Simulation summary

Formula	Symmetry	Functional	Remark	E_f [eV/atom]
BiNbO₆Pb₂	Pmm2, #25	vdW-DF-cx	doubtful: it includes the strain energy of another functional's geometry	-1.76